Simulation summary

[harmonic transition-state theory on r2SCAN+rVV10//rev-vdW-DF2] formation of CH3N(CH2)NH2* and H* from (CH3)2NNH2* on the Mo(110) slab with EtCp preadsorbed at a surface density of 2.3 nm⁻², 1.75 nm² cell (remark: the same calculation in rev-vdW-DF2 missed its lab check on clean surfaces' barriers; may be too fast, as any rise to the separated fragments isn't counted): log10(k_f/s⁻¹) at 200 °C = 6.5, log10(k_f/s⁻¹) at 300 °C = 7.4, log10(k_f/s⁻¹) at 400 °C = 8.1
[harmonic transition-state theory on r2SCAN+rVV10//rev-vdW-DF2] CHCC* dissociating to CH* + C2* on Al/Cu-terminated η2 CuAl(001) in the b < c < a axis convention (remark: the same calculation in rev-vdW-DF2 missed its lab check on barriers; the surface itself rearranges; a much lower path may exist): log10(k_f/s⁻¹) at 200 °C = -7.2, log10(k_f/s⁻¹) at 300 °C = -3.7, log10(k_f/s⁻¹) at 400 °C = -1.2, log10 of the backward rate constant in site⁻¹ s⁻¹ at 300 °C and unit coverages = -1.7
[harmonic transition-state theory on optB88-vdW//rev-vdW-DF2] Ru(acac)3* ⟶ Ru(CH3C(O)CHC(CH2)O)(acac)2* + H* over Ru(10-15) at a precoverage of 5.9 Si nm⁻², 1.69 nm² cell, acac: acetylacetonate (remark: the same calculation in rev-vdW-DF2 missed its lab check on clean surfaces' barriers; may be too fast, as any rise to the separated fragments isn't counted): log10(k_f/s⁻¹) at 200 °C = 10.9, log10(k_f/s⁻¹) at 300 °C = 11.4, log10(k_f/s⁻¹) at 400 °C = 11.8, log10 of the reactive sticking coefficient at 300 °C = 0.0
[harmonic transition-state theory on optB88-vdW//rev-vdW-DF2] the reaction AlH2F* → AlH2* + F* on Al-terminated D023-ZrAl3(110) (remark: the same calculation in rev-vdW-DF2 missed its lab check on barriers): log10(k_f/s⁻¹) at 200 °C = 7.6, log10(k_f/s⁻¹) at 300 °C = 8.6, log10(k_f/s⁻¹) at 400 °C = 9.3, log10 of the backward rate constant in site⁻¹ s⁻¹ at 300 °C and unit coverages = 10.5, log10 of the reactive sticking coefficient at 300 °C = 0.0
[harmonic transition-state theory on rev-vdW-DF2] cleavage of CF3CHCHC(CF3)O* into CF3CCHC(CF3)O* and H* on the Al/Cu-terminated (101) surface of θ-phase CuAl2 (remark: this method missed its lab check on barriers; the surface itself rearranges): log10(k_f/s⁻¹) at 200 °C = 0.6, log10(k_f/s⁻¹) at 300 °C = 2.8, log10(k_f/s⁻¹) at 400 °C = 4.4
[harmonic transition-state theory on optB88-vdW//rev-vdW-DF2] reaction SiC(CH3)(CHC(CH3)(O))(O)* → acac* + Si* on Rh(100), acac: acetylacetonate (remark: the same calculation in rev-vdW-DF2 missed its lab check on barriers): log10(k_f/s⁻¹) at 200 °C = 12.5, log10(k_f/s⁻¹) at 300 °C = 12.6, log10(k_f/s⁻¹) at 400 °C = 12.6, log10 of the backward rate constant in site⁻¹ s⁻¹ at 300 °C and unit coverages = -0.1
[harmonic transition-state theory on optB88-vdW//rev-vdW-DF2] decomposition of HCOOH* to COOH* + H* over Ir(211) in the presence of coadsorbed cyclopentadienyl (Cp) at 1.6 nm⁻², 1.82 nm² cell (remark: the same calculation in rev-vdW-DF2 missed its lab check on clean surfaces' barriers): log10(k_f/s⁻¹) at 200 °C = 10.7, log10(k_f/s⁻¹) at 300 °C = 11.0, log10(k_f/s⁻¹) at 400 °C = 11.2, log10 of the backward rate constant in site⁻¹ s⁻¹ at 300 °C and unit coverages = 1.6
[harmonic transition-state theory on rev-vdW-DF2] Si2Cl6* → SiCl2SiCl3* + Cl* on NiSi(111) (Ni/Si-terminated) with 0.6 nm⁻² of preadsorbed 1,4-diisopropyl-1,4-diazabutadiene, 1.54 nm² cell, iPr-dad: 1,4-diisopropyl-1,4-diazabutadiene (remark: this method missed its lab check on clean surfaces' barriers; may be too fast, as any rise to the separated fragments isn't counted): log10(k_f/s⁻¹) at 200 °C = 6.9, log10(k_f/s⁻¹) at 300 °C = 7.9, log10(k_f/s⁻¹) at 400 °C = 8.6, log₁₀ of the reaction probability per gas-surface collision at 300 °C, without blocking by the layer = -3.7
[harmonic transition-state theory on rev-vdW-DF2] reaction Ni(EtCp)2* → Ni(cyclo[C(CHCH3)CHCHCHCH])(EtCp)* + H* on Al-terminated Ni2Al3(10-11) (remark: this method missed its lab check on barriers): log10(k_f/s⁻¹) at 200 °C = 3.5, log10(k_f/s⁻¹) at 300 °C = 5.3, log10(k_f/s⁻¹) at 400 °C = 6.5, log10 of the backward rate constant in site⁻¹ s⁻¹ at 300 °C and unit coverages = -19.6, log10 of the reactive sticking coefficient at 300 °C = 0.0
[harmonic transition-state theory on rev-vdW-DF2] elementary step cyclo[CH2CH2CH2CH2CH]* → cyclo[CH2CH2CH2CHCH]* + H* on tetragonal MoSi2(110) with mixed Mo/Si termination (remark: this method missed its lab check on barriers; only an estimate, as no saddle converged): log10(k_f/s⁻¹) at 200 °C = 8.4, log10(k_f/s⁻¹) at 300 °C = 9.2, log10(k_f/s⁻¹) at 400 °C = 9.8, log10 of the backward rate constant in site⁻¹ s⁻¹ at 300 °C and unit coverages = 7.9
[harmonic transition-state theory on optB88-vdW//rev-vdW-DF2] SiCl2OC(CH3)(CHC(CH3)(O))* → SiClOC(CH3)(CHC(CH3)(O))* + Cl* on Co/Si-terminated CoSi2(110) (remark: the same calculation in rev-vdW-DF2 missed its lab check on barriers): log10(k_f/s⁻¹) at 200 °C = 10.2, log10(k_f/s⁻¹) at 300 °C = 10.6, log10(k_f/s⁻¹) at 400 °C = 10.9, log10 of the backward rate constant in site⁻¹ s⁻¹ at 300 °C and unit coverages = 10.3